DFT results

Task: estimate the rev-vdW-DF2 result for CH₃CHO adsorbed on the Al/Ru-terminated RuAl(110) surface (remark: this method missed its lab check on binding energies).
Answer: Gibbs adsorption energy within the harmonic approximation at 200 °C and 10 Pa -0.25 eV, Gibbs adsorption energy within the harmonic approximation at 300 °C and 10 Pa 0.03 eV and Gibbs adsorption energy within the harmonic approximation at 400 °C and 10 Pa 0.30 eV

Q: What does optB88-vdW//rev-vdW-DF2 give for Al(C2H5)2(hfac) adsorbed on Al/Cu-terminated η2-CuAl(001) (axes b < c < a) (hfac: hexafluoroacetylacetonate) (remark: the same calculation in rev-vdW-DF2 missed its lab check on binding energies)?
A: The Gibbs adsorption energy within the harmonic approximation at 200 °C and 10 Pa is -1.58 eV, the Gibbs adsorption energy within the harmonic approximation at 300 °C and 10 Pa is -1.24 eV and the Gibbs adsorption energy within the harmonic approximation at 400 °C and 10 Pa is -0.91 eV.

Q: What does RPBE//rev-vdW-DF2 give for atomic F adsorbed on Al-terminated Ni2Al3(10-11) (remark: the same calculation in rev-vdW-DF2 missed its lab check on binding energies)?
A: The Gibbs adsorption energy within the harmonic approximation at 200 °C and 10 Pa is -4.54 eV, the Gibbs adsorption energy within the harmonic approximation at 300 °C and 10 Pa is -4.33 eV and the Gibbs adsorption energy within the harmonic approximation at 400 °C and 10 Pa is -4.12 eV.

Task: estimate the rev-vdW-DF2 result for Al(N(CH3)2)2(iPr-amd) adsorbed on Al-terminated NiAl(100) (iPr-amd: N,N'-diisopropylacetamidinate) (remark: this method missed its lab check on binding energies).
Answer: Gibbs adsorption energy within the harmonic approximation at 200 °C and 10 Pa -1.10 eV, Gibbs adsorption energy within the harmonic approximation at 300 °C and 10 Pa -0.69 eV and Gibbs adsorption energy within the harmonic approximation at 400 °C and 10 Pa -0.30 eV

Q: What does r2SCAN+rVV10//rev-vdW-DF2 give for SiBrI₃* on Si-terminated TiSi₂(021) (C49 phase, cell with a < c < b) (remark: the same calculation in rev-vdW-DF2 missed its lab check on binding energies; some starts fell apart, so it may be short-lived)?
A: The Gibbs adsorption energy within the harmonic approximation at 200 °C and 10 Pa is 0.78 eV, the Gibbs adsorption energy within the harmonic approximation at 300 °C and 10 Pa is 1.05 eV and the Gibbs adsorption energy within the harmonic approximation at 400 °C and 10 Pa is 1.32 eV.

Task: estimate the RPBE//rev-vdW-DF2 result for CH₃NCH₂ adsorbed on the Co/Si-terminated CoSi₂(110) surface (remark: the same calculation in rev-vdW-DF2 missed its lab check on binding energies).
Answer: Gibbs adsorption energy within the harmonic approximation at 200 °C and 10 Pa 0.21 eV, Gibbs adsorption energy within the harmonic approximation at 300 °C and 10 Pa 0.48 eV and Gibbs adsorption energy within the harmonic approximation at 400 °C and 10 Pa 0.75 eV